Li3GaH in Pm-3m, (110) surface | r²SCAN (remark: perhaps lowered by a distortion) | surface energy 0.60 J m⁻²
orthorhombic MgAlSiP3(0 1 1) surface in C222_1, orthorhombic | r²SCAN | surface energy 0.93 J m⁻²
cubic Cs2KSb(1 1 1) surface in F-43m, cubic | r2SCAN+rVV10 | surface energy 0.26 J m⁻²
cubic Li3Co4Si8(1 1 1) surface in Pm-3m, cubic, treated as non-magnetic | GGA-PBEsol | surface energy 0.98 J m⁻²
trigonal Pt2Ag(01-12) surface in P-3m1, trigonal | r2SCAN+rVV10 | surface energy 1.94 J m⁻²
cubic Zr6PbTe(2 2 1) surface in Pm-3, cubic | r2SCAN+rVV10 | surface energy 1.53 J m⁻²
ScTaO4 in P21/c, (011) surface | r²SCAN | surface energy 0.90 J m⁻²
cubic BaSr3Sc2Ta2O12(1 1 0) surface in Pn-3, cubic | r²SCAN | surface energy 1.44 J m⁻²
Ag3SnGe3SiP6 in Cm, (101) surface | r2SCAN+rVV10 (remark: may be polar) | surface energy 1.09 J m⁻²
monoclinic thionyl difluoride(1 0 -2) surface in P2_1/c, monoclinic | r2SCAN+rVV10 | surface energy 0.11 J m⁻²
monoclinic Cd4GeTeS5(1 1 -1) surface in Cc, monoclinic | r²SCAN | surface energy 0.37 J m⁻²
B4 magnesium sulphide(11-20) surface | r2SCAN+rVV10 | surface energy 0.74 J m⁻²
β-germanium(IV) sulfide(0 0 1) surface | r2SCAN+rVV10 | surface energy 0.10 J m⁻²
orthorhombic K6AlAs2(1 1 0) surface in Ibam, orthorhombic | r²SCAN | surface energy 0.16 J m⁻²
monoclinic LaAgSe2(0 1 1) surface in P2_1/c, monoclinic | r²SCAN | surface energy 0.52 J m⁻²
BaGa3AlThN6 in P1, (110) surface | r²SCAN | surface energy 1.16 J m⁻²
anti-bixbyite trimagnesium diarsenide(1 1 1) surface | r2SCAN+rVV10 | surface energy 0.69 J m⁻²
triclinic Y4Al4O11(0 0 1) surface in P1, triclinic | r²SCAN (remark: may be polar) | surface energy 1.79 J m⁻²
tetragonal Na4ScAs(1 1 0) surface in P4/nmm, tetragonal | r²SCAN | surface energy 0.34 J m⁻²
β-PbO2 in P42/mnm, (210) surface | r²SCAN | surface energy 1.01 J m⁻²
monoclinic Sb4Si3O12(1 1 0) surface in C2, monoclinic | r²SCAN (remark: may be polar) | surface energy 0.84 J m⁻²
rhombohedral (Se6)(Te3Se3) in R3, rhombohedral, (11-23) surface plane | r2SCAN+rVV10 | surface energy 0.22 J m⁻²
hexagonal BaAg4Zn(10-11) surface in P-6m2, hexagonal | r²SCAN | surface energy 0.76 J m⁻²
rhombohedral SnGe7Te8(0001) surface in R3m, rhombohedral | r2SCAN+rVV10 | surface energy 0.39 J m⁻²